r2SCAN+rVV10 gives PbMgSe2 (R-3m, rhombohedral) a theoretical density of 6.58 g/cm³, a decomposition energy ΔEd (compound minus competing phases) of 49 meV per atom and a crystal binding energy relative to isolated atoms of 3.60 eV/atom.
r2SCAN+rVV10 gives BaLa2PdPt2 (Cmcm, orthorhombic) a theoretical density of 9.53 g/cm³, a decomposition energy ΔEd (compound minus competing phases) of 11 meV per atom, a crystal binding energy relative to isolated atoms of 5.56 eV/atom and a total density of states (TDOS) at EF of 0.60 per eV per atom.
r2SCAN+rVV10 gives Zr3Pb2C2 (R-3m, rhombohedral) a theoretical density of 9.21 g/cm³, a decomposition energy ΔEd (compound minus competing phases) of 79 meV per atom, a crystal binding energy relative to isolated atoms of 6.37 eV/atom and a total density of states (TDOS) at EF of 0.31 per eV per atom.
r2SCAN+rVV10 gives Sb4(AsN2)(N3)11 (P1) a theoretical density of 2.96 g/cm³, a decomposition energy ΔEd (compound minus competing phases) of 631 meV per atom and a crystal binding energy relative to isolated atoms of 3.95 eV/atom.
DFT (r2SCAN) predicts that LaO (P3m1) has a theoretical density of 7.41 g/cm³, a decomposition energy ΔEd (compound minus competing phases) of 29 meV per atom, a crystal binding energy relative to isolated atoms of 6.43 eV/atom and a total density of states (TDOS) at EF of 0.50 per eV per atom.
r2SCAN+rVV10 predicts that Li4InGa3O8 (P4_332, cubic) has a theoretical density of 5.39 g/cm³ and a crystal binding energy relative to isolated atoms of 4.72 eV/atom.
r2SCAN+rVV10 gives CsSnTe2 (I4/mcm, tetragonal) a theoretical density of 5.38 g/cm³, a decomposition energy ΔEd (compound minus competing phases) of 45 meV per atom, a crystal binding energy relative to isolated atoms of 3.00 eV/atom and a total density of states (TDOS) at EF of 0.31 per eV per atom.
DFT (r2SCAN) gives CuAlP4 (P4_1, tetragonal) a theoretical density of 3.13 g/cm³, a decomposition energy ΔEd (compound minus competing phases) of 19 meV per atom and a crystal binding energy relative to isolated atoms of 3.84 eV/atom.
r2SCANh predicts that Hf3Hg2N2 (R-3m) has a theoretical density of 14.57 g/cm³ and a decomposition energy ΔEd (compound minus competing phases) of 81 meV per atom.
rev-vdW-DF2 predicts that Zn8Sb15IF64 (Cm) has a theoretical density of 4.68 g/cm³ and a decomposition energy ΔEd (compound minus competing phases) of 38 meV per atom.
r2SCAN+D4 gives ζ-V2O5 (C2/m) a theoretical density of 3.48 g/cm³ and a decomposition energy ΔEd (compound minus competing phases) of 66 meV per atom. In the lab, V2O5 (Pmmn) shows a density of 3.357 g/cm³.
r2SCAN+D4 gives LaSiC6 (P2/m) a theoretical density of 4.07 g/cm³, a decomposition energy ΔEd (compound minus competing phases) of 10 meV per atom and a total density of states (TDOS) at EF of 0.19 per eV per atom.
DFT (r2SCAN) predicts that Ca4IrSn12 (Im-3m, cubic) has a theoretical density of 6.64 g/cm³, a decomposition energy ΔEd (compound minus competing phases) of 117 meV per atom, a crystal binding energy relative to isolated atoms of 3.54 eV/atom and a total density of states (TDOS) at EF of 0.40 per eV per atom.
DFT (r2SCAN) gives AgVF6 (C2/m, monoclinic) a theoretical density of 3.93 g/cm³, a decomposition energy ΔEd (compound minus competing phases) of 9 meV per atom and a crystal binding energy relative to isolated atoms of 4.15 eV/atom.
DFT (r2SCAN) gives FeGa (C2/m, monoclinic) a theoretical density of 8.03 g/cm³, a crystal binding energy relative to isolated atoms of 3.80 eV/atom and a total density of states (TDOS) at EF of 0.344 per eV per atom.
r2SCAN+U predicts that Li15W4O20 (P-1, triclinic) has a theoretical density of 5.37 g/cm³ and a decomposition energy ΔEd (compound minus competing phases) of 40 meV per atom.